| formula | symmetry | case | functional | remark | result |
|---|---|---|---|---|---|
| aqueous conversion of [Ce(C2H3O3)(H2O)7]²⁺ (dodecahedral, doublet, ligand bound by 1 carboxyl O, protonated at alcohol O) to [Ce(C2H3O3)(H2O)7]²⁺ (square antiprismatic, doublet, ligand bound by 1 carboxyl O, protonated at alcohol O) | - | ligand, in any protonation state: glycolate | ωB97M-V/SMD//B3LYP-D4 with 12 explicit outer waters and a learned potential's vibrations | not checked against measurements; unsure by about 10 kJ/mol | standard Gibbs energy change at 25 °C 21.0 kJ mol⁻¹ |
| GaN(101̄0) surface with each top-layer Ga capped by one NH₂ and each top-layer N by one H | - | band of the antisymmetric deformation of CH3 bonded to Si (6 modes per cell) at the reacting site after the step N-H* + SiMe3(NMe2) → N-SiMe3* + HNMe2, 1.0 nm² cell | r2SCAN+rVV10 | not checked against measurements; the product may have lower forms | per-cell infrared absorption intensity for light polarized normal to the surface 11 km/mol |
| tetragonal ZrO₂:Sn (P42/nmc, Sn at 6.25% of cations) | - | clamped to the polar phase's (001) plane at 0% biaxial strain, in its own lowest orientation, one quasi-random Zr30Sn2O64 cell | r2SCAN+rVV10 | - | average Bader charge of Sn 2.58 e; average Bader charge of Zr 2.70 e; average Bader charge of O -1.34 e |
| dimerized Ge(100) slab (2×1 reconstruction, one terminal H per dimer atom) | - | band of the C-C stretch of CH3 bonded to C (mixed with the rock of CH3 bonded to C; the higher in wavenumber of 2 such; one mode per cell) at the reacting site after the step Ge-H* + Hf(NEtMe)4 → Ge-Hf(NEtMe)3* + HNEtMe, 1.3 nm² cell | DFT-PBEsol | the product may have lower forms | harmonic wavenumber 1045 cm⁻¹ |
| β-ZrF₄(100) slab with one ZrF₄ unit added | - | ligand transfer F* + AlCl(CH3)2 → Cl* + AlF(CH3)2, which hands Cl to the added Zr atom (originally bonded to 6 F; already with 1 Cl in place of as many F), 1.54 nm² cell | transition-state theory on rev-vdW-DF2//r2SCAN+rVV10 | r2SCAN+rVV10 missed its lab check on barriers; a lower path may exist; the products lie above the transition state | log10 of the reaction rate per free site (s⁻¹) from the gas at 1 Torr and 250 °C 3.6; log10 of the reaction rate per free site (s⁻¹) from the gas at 1 Torr and 350 °C 3.0; log10 of the unimolecular rate constant in s⁻¹ at 150 °C, adsorbed state to transition state 2.6; log10 of the unimolecular rate constant in s⁻¹ at 250 °C, adsorbed state to transition state 4.6; log10 of the unimolecular rate constant in s⁻¹ at 350 °C, adsorbed state to transition state 5.9 |
| neutral Si–O bond hydrolysis in Si(OSiH₃)(OH)₂–OSiH₃ (SiO₂ cluster model) in water | - | 4 further explicit waters, in pure water, associative path | PBE0-D3(BJ)/SMD//B3LYP-D4 | this method missed its lab check | G(TS4) − G(separated reactants) for Si-O cleavage at 25 °C 74.2 kJ mol⁻¹; ΔG(separated reactants → product complex) at 25 °C 25.6 kJ mol⁻¹ |
| surface reaction SiHI₂_ad → SiI₂_ad + H_ad on Si-terminated Mo₃Si(110) in the presence of 14.8 coadsorbed F per nm² | - | 1.35 nm² cell | rev-vdW-DF2 | this method missed its lab check on clean surfaces' barriers; the layer has a lower arrangement that the search missed; the surface itself rearranges; the layer rearranges into a higher form than its reference, and a lower one may exist; may include a further rebuilding of the surface | transition-state destabilization relative to the clean surface, both energies referenced to the gas (positive = less stable) 1.68 eV |
| β-Si₃N₄(0001) with surface densities of 6.0 nm⁻² for NH₂ and 6.0 nm⁻² for NH | - | band of the bend of CH bonded to two C and Ru (mixed with the C-C stretch of CH bonded to two C and Ru; the 3rd highest in wavenumber of 4 such; 3 modes per cell) at the reacting site after the step N-H* + Ru(EtCp)(dmpd) → N-Ru(EtCp)* + Hdmpd (dmpd = 2,4-dimethylpentadienyl), 1.5 nm² cell | rev-vdW-DF2 | such values missed their lab check in r2SCAN+rVV10; the product may have lower forms | mean harmonic wavenumber weighted by IR intensity 998 cm⁻¹ |
| baddeleyite (ZrO₂) | - | niobium-vacancy pair (NbZr–VO), charge +2, spin 1/2, on the O site with 3 Zr at a mean 2.09 Å, about C1 symmetry, nucleus: Nb with 6 O at 1.93 to 2.24 Å, part of the defect and with the most spin | PBEsol on HSE06 geometries | transition-metal guests' couplings missed their lab check; the orbital term is left out, and may be large | anisotropic hyperfine constant b of ⁹³Nb (A∥ = a + 2b) -75.1 MHz |
| In-Ga-Zn oxide (amorphous, 4:1:1 metal atomic ratio) | - | 12 non-hydroxyl O atoms (those within 4 Å of the defect) at interstitial H (charge +1; as a hydroxyl; nearest metals Ga at 2.7 Å, In at 2.7 Å, In at 2.8 Å, In at 2.9 Å and In at 3.0 Å) | DFT-r2SCAN | not checked against measurements; a learned potential made the glass; includes a lasting rearrangement of the glass; without the cell's charged background, about 0.2 eV higher per unit of positive charge | mean O 1s binding energy shift in the initial-state approximation, relative to the same atoms without the defect 0.13 eV |
| transition state of the gas-phase ligand exchange Ir(acac)(cod) + AlI3 → Ir(cod)I + Al(acac)I2 | - | singlet path, step 1 of 2; acac: acetylacetonate, cod: 1,5-cyclooctadiene | ωB97X-D3(BJ) | - | r(Ir–O) of the scissile bond 2.08 Å; Mayer bond order (MBO) of the Ir–O bond cleaved during the reaction 0.61; r(Al–I) of the scissile bond 2.59 Å; Mayer bond order (MBO) of the Al–I bond cleaved during the reaction 0.78; distance between the Ir and I atoms that become bonded in the reaction 2.74 Å; Mayer bond index of the Ir-I bond that the reaction creates 0.51 |
| gaseous V(N(CH3)2)3Cl | - | - | ωB97X-D3(BJ) | - | μ_tot 3.87 D |
| the reaction Al(C2H5)3* → Al(C2H5)2* + C2H5* on Al-terminated γ-TiAl(110) precovered with 3.7 N(CH3)2 per nm² | - | 1.37 nm² cell | optB88-vdW//rev-vdW-DF2 | the same calculation in rev-vdW-DF2 missed its lab check on clean surfaces' barriers; it may split as it lands; the barrier may be far too high, as the path may not begin at the reactant's lowest pose; the layer rearranges into a higher form than its reference, and a lower one may exist; getting through the layer probably has a higher barrier | transition-state energy relative to the adsorbed reactant 0.79 eV |
| bare Ta(110) slab | - | O atom (bonded to 3 Ta of the surface) of reacted N2O (split into N2 (on Ta) and O (on Ta)), coverage 0.81 per nm² | r2SCAN ΔSCF on r2SCAN+rVV10 geometries | not checked against measurements; other products may be lower | BE(O 1s) + Φ(adsorbate-free surface) − BE(O 1s, O bonded to N in N₂O gas) -6.24 eV; O 1s BE shift, initial-state part (adsorbate-free surface WF added, reference: O bonded to N in gas-phase N₂O) -1.47 eV; O 1s BE shift due to final-state effects, referenced to O bound to N in N₂O vapor (WF of the adsorbate-free surface added to the BE) -4.77 eV |
| Al₃Ru₂ | I4/mmm | S at a vacancy trap on the Ru sublattice, S next to 4 Ru and 5 Al, one Al atom moved from its own site to a site of Ru | DFT-r2SCAN | - | lowest of the three local vibrational mode energies of S (host atoms fixed) 41 meV; S vibrational energy ħω (middle of three modes, frozen host lattice) 41 meV; vibrational quantum hν of S in a rigid host (stiffest of three modes) 41 meV |
| Sn substituting for Co at the coincidence interface of Si-terminated CoSi2(111) with β-Si3N4(0001) | - | one solute atom per 0.49 nm², matched at 4:1 surface cells, rotated by 0°, Si3N4 strained by -1.2% and -1.2% | DFT-PBEsol | not checked against measurements; an idealized interface, with no sites tried inside the Si3N4; depends on the coverage, as the cell is narrow | segregation energy at the most stable site, relative to a substitutional site in bulk CoSi₂ (negative = favorable segregation) -1.62 eV |